CoPt (Pmma), (001)-oriented surface, d_slab = 4.6 Å by AM05 => calculated band gap 0.00 eV [measured: bulk CoPt (P4/mmm): band gap = 0 eV (metallic, no gap)]
ScSbSe₂Te, two-dimensional structure by HSE => calculated band gap 1.06 eV
FeYAsS (P4/nmm), (100)-oriented surface, d_slab = 8.9 Å by GGA-PBE => calculated band gap 0.00 eV
Be₂PI (R3m), two-dimensional structure, N = 2 layers by LDA => calculated band gap 1.22 eV
Si₂N₂O (Cmc2₁) by SCAN => calculated band gap 5.38 eV
Nb, (111)-oriented surface, d_slab = 10.5 Å by GGA-PBEsol => calculated band gap 0.00 eV [measured: bulk Nb (Im-3m): band gap = 0 eV (a metal, no gap)]
Na2GeTeO6 (R3) by rSCAN => calculated band gap 3.56 eV
Al3BiAsSb (P3m1), (11-20) surface, 4.3 Å film by HSE => calculated band gap 2.15 eV
HfZrSe₄ (C2/m), two-dimensional structure, 1-layer slab by PBE0@PBE => calculated band gap 1.85 eV
CaMg, (112̄0) slab, approx. thickness: 7 Å, orientation: {110} (parent cubic basis) by GGA-PBE => calculated band gap 0.00 eV
InAlGa₂S₆ (Cm), (010)-oriented surface, d_slab = 3.7 Å by HSE06@PBE => calculated band gap 2.46 eV
4H-SiC (P63mc), (10-10) surface, 8.0 Å film, hydrogen-capped by HSE06@PBE => calculated band gap 3.76 eV [measured: bulk SiC (4H, P63mc): band gap = 3.2 eV (300 K)]